Nb adatom on free-standing monolayer 2H-WSe2 | rev-vdW-DF2 (remark: the same atoms are lower as another defect; not checked against measurements) | neutral-state formation energy with body-centred cubic niobium as the reference phase: 5.33 eV
a shorted capacitor of tetragonal (P4mm) BaTiO3 (001) between Pt(001) electrodes, 25 cation planes thick, ending in BaO, fcc Pt strained to fit the film, abrupt single-domain model | TASK on r²SCAN+rVV10 geometries (remark: the same calculation in HSE06 missed its lab check) | electron Schottky barrier height with polarization pointing away from the interface: 0.75 eV | electron Schottky barrier height with polarization pointing toward the interface: 1.31 eV | p-type Schottky barrier with polarisation pointing away from the interface: 1.88 eV | depth of the valence-band maximum below the electrode Fermi level (P toward the interface): 1.32 eV
aqueous conversion of [Co(NH2OH)3(H2O)3]²⁺ (octahedral, quartet, ligand bound by 1 O on N and 2 amine N, protonated at O on N ×2 and amine N) to [Co(NH2OH)3(H2O)3]²⁺ (octahedral, quartet, ligand bound by 2 O on N and 1 amine N, protonated at O on N and amine N ×2), ligand, in any protonation state: hydroxylamine | PBE0-D3(BJ)/SMD//B3LYP-D4 with no outer waters (remark: not checked against measurements) | standard Gibbs energy difference (products − reactants) at 25 °C: 6.0 kJ/mol
rhombohedral perovskite LaAlO3, substitutional tungsten impurity at the lanthanum site, chemical potentials referenced to the elemental phases | HSE06 (remark: a hybrid suits this metal reservoir poorly; not checked against measurements) | formation energy at the VBM for charge state -2: 19.33 eV